First-principles data

Q: What does r2SCAN give for an In atom (neighbours O at 2.11, 2.11, 2.12, 2.14 and 2.15 Å; nearest metal Ga at 3.05 Å; 4.4 Å from the defect) at an O vacancy (charge +1; the missing O was bonded to 3 In and 1 Zn; nearest metals Zn at 1.8 Å, In at 2.1 Å, In at 2.2 Å, In at 2.8 Å and Zn at 3.0 Å) in amorphous phase of In-Ga-Zn-O with 5:1:3 cation stoichiometry (remark: not checked against measurements; a learned potential made the glass; it may ionize in a larger cell; this method's Ga and In couplings were 30 to 70% too small in two measured radicals; the isotropic part lacks core polarization; this form is never the stable one in HSE06)?
A: The isotropic ¹¹⁵In hyperfine coupling is 225 MHz, the principal ¹¹⁵In hyperfine value (smallest in size) is 220 MHz, the principal ¹¹⁵In hyperfine value (middle in size) is 221 MHz and the principal ¹¹⁵In hyperfine value (largest in size) is 233 MHz.